Simulation summary

compound & space group & system & theory & result \\
\hline
Zn5S2Te3 & I-4m2 & (100) surface, 4.1 Å film & DFT-HSE06 & conduction band minimum below the vacuum level 3.06 eV \\
Pd₆Ca₂As₃ (101̄0) & #189 & t_film = 6.3 Å & r2SCAN+SOC & density of electronic states g(E) within roughly 0.2 eV on either side of the Fermi level 0.676 states/eV per atom \\